r²SCAN predicts that NbRu₅ (space group Cmmm) has a modulus of elasticity in shear of 138 GPa, a Young's modulus of 357 GPa, a ν of 0.30, a ρ_calc of 11.6 g/cm³, a bulk modulus −V(∂P/∂V) of 293 GPa and a universal anisotropy index A^U of 0.40.
r²SCAN gives ordered Ba₀.₅Sr₀.₅Al (space group Amm2) a reflectance at a wavelength of 450 nm of 41 %, a reflectance at a wavelength of 550 nm of 42 %, a reflectance at a wavelength of 633 nm of 43 % and a reflectance at a wavelength of 650 nm of 44 %.
r²SCAN gives V₂ZnAl (space group P4/mmm) a volume of 14.2 Å3/atom.
r²SCAN predicts that CuV₂Se₂S₂ (space group F4̄3m) has a formation energy from the elements of -0.92 eV/atom.
r2SCAN+rVV10 predicts that ordered Mg₀.₂Cd₀.₈S (space group R3m) has a conduction-band density-of-states effective mass of 0.19 m0, a 300 K effective density of conduction-band states NC of 2e+18 cm⁻³, an energy offset of the second conduction band from the first of 0.97 eV, an effective mass of holes of 1.2 m0, a mdh* of 2.3 m0 and an effective density of states for holes at T = 300 K of 8.5e+19 cm⁻³.
r2SCAN + SOC predicts that K4RhSbCl12 (space group P4/mmm) has a valence-band spin-splitting energy of 0.00 meV, a valence-band linear Rashba/Dresselhaus spin-splitting coefficient of 0.00 eV Å, a conduction-band spin splitting Δc of 0.00 meV and a linear spin-splitting coefficient of the conduction band of 0.00 eV Å.
r²SCAN predicts that Na₂Li₅Sn₄ (space group R3̄m) (remark: metallic, and in good metals electrons carry most of the heat) has a ratio of bulk modulus to shear modulus of 2.16, a longitudinal speed of sound of 3.34 km s⁻¹, a transverse elastic wave velocity vt of 1.79 km s⁻¹, an average acoustic velocity of 2.00 km s⁻¹, a Debye temperature of 208 K and a glass limit of κ_lat of 0.47 W/mK.
r²SCAN predicts that AgCrZrSe₄ (space group Imma) has a principal EFG component Vzz at the Zr site of -2.85 ×10²¹ V/m², an EFG asymmetry parameter η at the Zr site of 0.92, a magnitude of CQ(Zr) of 12.1 MHz and a highest NQR transition frequency for Zr of 3.25 MHz.
Measurements on AgTe (Pnma) find a band gap of 0.73 eV (orthorhombic). r2SCAN+rVV10 predicts that empressite (AgTe) has a calculated lowest direct bandgap of 0.57 eV and a calculated electronic band gap Eg with SOC included of 0.49 eV.
r2SCAN+rVV10 gives C10H12N6O2 (space group P21/c) a K0 of 17 GPa.
r2SCAN+rVV10 gives La₃SbN (space group P4/mbm) a magnitude of CQ(N) of 0.045 MHz and a highest NQR transition frequency for N of 0.034 MHz.
r2SCAN+rVV10 predicts that copper germanium telluride (Cu₂GeTe₃) (space group P1) has a minimum Cu–Te interatomic distance of 2.52 angstrom and a minimum Ge–Te interatomic distance of 2.61 angstrom.
r²SCAN gives Cs₂AgClF₈ (space group Immm) a volume of 18.3 Å3/atom.
r²SCAN predicts that Sc5MgPd4 (space group P4/mmm) has an absorption cross section per particle volume (C_abs/V) for a small sphere immersed in water, 400 to 700 nm of 31 μm²/μm³ and an absorption cross section per particle volume (C_abs/V) for a small sphere immersed in water, 700 to 1350 nm of 7.4 μm²/μm³.
r²SCAN gives Ag₄Zn₃ (space group P6/mmm) an average net Bader charge per Ag atom of -0.09 e and an average net Bader charge per Zn atom of 0.13 e.
r2SCAN+rVV10 shifted to the HSE06 gap gives Tl₄Ce₃YS₈ (space group R3̄m) a calculated absorption onset energy minus bandgap of 0.14 eV, a photon energy at which the direct absorption coefficient reaches 10 μm⁻¹ of 4.77 eV, a direct absorption coefficient at 589 nm of 0.00 per μm and an ideal solar cell efficiency for a 0.5 μm thick absorber with direct absorption only of 10.1 %.
r²SCAN gives Sn-119 Mossbauer data on Ba₂AgZnSn₂ (space group P6̄m2) a mean isomer shift δ with respect to CaSnO₃ or SnO₂ of 1.90 mm/s.
r2SCAN+U gives HgFeF₆ (space group P1̄) a mh* at 7° from [11̄1] of 1.3 m0, a mh* at 14° from [111̄] of 5.2 m0 and a mh* at 8° from [11̄1̄] of 36 m0.
r²SCAN gives Zr₂Cu₂Zn₁₅ (space group R3̄m) a closest Zn–Zn contact distance of 2.47 angstrom, a closest Cu–Cu contact distance of 2.58 angstrom and a minimum Zr–Cu interatomic distance of 2.96 angstrom.
r²SCAN gives AcNi3Cu2 (space group P6/mmm) a minimum Ni–Cu interatomic distance of 2.46 angstrom and a minimum Ac–Cu interatomic distance of 2.98 angstrom.
r²SCAN predicts that PrRu₂Ge₂ (space group I4/mmm) has a K0 of 132 GPa.
r²SCAN gives YScRhCu (space group F4̄3m) an absorption cross section per particle volume (C_abs/V) for a small sphere immersed in water, 400 to 700 nm of 24 μm²/μm³ and an absorption cross section per particle volume (C_abs/V) for a small sphere immersed in water, 700 to 1350 nm of 8.5 μm²/μm³.
HSE gives RhV3O9 (space group C2/c) a calculated band gap of 2.20 eV.
r²SCAN predicts that Nb₄AuGeC₂ (space group P6̄m2) has an imaginary part of the dielectric constant due to interband transitions at 0.5 eV of 53, an imaginary part of the dielectric constant due to interband transitions at 0.75 eV of 50, an imaginary part of the dielectric constant due to interband transitions at 1 eV of 56, an imaginary part of the dielectric constant due to interband transitions at 1.25 eV of 46, an imaginary part of the dielectric constant due to interband transitions at 1.5 eV of 29 and an imaginary part of the dielectric constant due to interband transitions at 2 eV of 20.
r2SCAN+rVV10 gives SrSb₃ (space group C2/m) a K0 of 34 GPa.
r²SCAN predicts that LaNiGa₂ (space group Cmmm) has a bare plasma frequency ωpl of 3.93 eV, a √⟨v_F²⟩ of 4.28 ×10⁵ m/s, a ρλ of 14.3 ×10⁻¹⁶ Ω m², a lowest Drude plasma frequency of 1.96 eV, a ħω_p (max) of 4.69 eV and a ρλ product along the best axis of 9.81 ×10⁻¹⁶ Ω m².
r2SCAN+rVV10 predicts that Na₂SrThCl₈ (space group P2/m) has a calculated lowest direct energy gap with spin–orbit effects of 4.01 eV.
r2SCAN+rVV10 gives Sr3YSe4 (space group Cmmm) an average Bader volume of Sr of 19.1 Å^3, an average Bader volume of Y of 16.8 Å^3 and an average Bader volume of Se of 37.8 Å^3.
r2SCAN+rVV10 predicts that Cs₃In₂Br₇ (space group I4/mmm) has an average Bader volume of Cs of 40.7 Å^3, an average Bader volume of In of 19.3 Å^3 and an average Bader volume of Br of 40.5 Å^3.
r²SCAN gives the 193Ir Mössbauer spectrum of Sr2IrPtIn4 (space group Amm2) an Ir isomer shift δ (vs. Ir metal) of 0.11 mm/s.
r²SCAN predicts that Y₃Al (space group Pm3̄m) has a principal EFG component Vzz at the Y site of 3.40 ×10²¹ V/m², an EFG asymmetry parameter η at the Y site of 0.00 and a principal EFG component Vzz at the Al site of 0.00 ×10²¹ V/m².
r2SCAN+rVV10 gives GaUBr₆ (space group C2/m) a mdh* of 3.5 m0, an effective density of states for holes at T = 300 K of 1.6e+20 cm⁻³ and a separation of the two highest valence bands in the VBM spin channel of 0.26 eV.